Calculated properties

Compound	Space group	System	Functional	Remark	Result	lab value
Cd6SSe2Te3	Pmm2	substitutional Cl on the Se site (Cl_Se), 1 in 4	DFT (PBEsol)	-	computed largest eigenvalue gap in the neighborhood of the Fermi level 0.304 eV; computed E_gap (HOMO-LUMO) 0.000 eV	-
rock-salt ZrN	Fm-3m	Pt substituting for Zr, 1 in 27	r2SCAN meta-GGA	doubtful	ΔE_sub 5.31 eV	-
Hf3TiAs4	P3m1	(11-20) surface, 9.3 Å film	HSE06 hybrid DFT	-	WF 3.97 eV	-
InGaSb2	I-42d	(110) surface, 11.2 Å film	HSE06 hybrid DFT	-	specific surface energy 0.48 J/m^2	-
Ca4S3	R-3m	(10-11) facet, 6.8 Å film	DFT-LDA	doubtful	electronic DOS in a window of about ±0.2 eV centered on the Fermi energy 0.465 states/eV per atom	-
LaAu4Ga3	P4/mmm	-	r²SCAN+SOC	-	electronic DOS in a window of about ±0.4 eV centered on the Fermi energy 0.410 states/eV per atom	-
TlGaSe2	I4/mcm	(100) surface, 8.0 Å film	WC	-	computed band-gap energy 0.80 eV	bulk TlGaSe2 (C2/c): band gap = 1.93 eV (indirect)
Mo2STe3	C2/m	-	r²SCAN+rVV10	-	heat of formation -0.47 eV atom⁻¹	-
cobaltic chloride (CoCl3)	-	neutral Co vacancy defect (Vac_Co) in a sheet, 32-atom cell	DFT (PBEsol)	-	vertical distance between the top and bottom atoms 2.686 Å; average nearest-neighbor outward relaxation at the defect site 0.104 Å; largest displacement of a host atom 0.142 Å	-
IrPtTe6	R-3	-	DFT (PBEsol)	-	electronic DOS in a window of about ±0.4 eV centered on the Fermi energy 0.391 states/eV per atom	-
CsAsH	C2/m	neutral As vacancy defect (Vac_As), 54-atom cell	r2SCAN meta-GGA	-	average nearest-neighbor outward relaxation at the defect site 1.140 Å; largest displacement of a host atom 1.157 Å	-
MgMnZn6	Amm2	(010) facet, 4.1 Å film	PBEsol+DMFT	-	computed band-gap energy 0.00 eV	-